AuF6Rb (R-3m) by HSE06 (remark: doubtful) -> mean electron effective mass 3.02 electron masses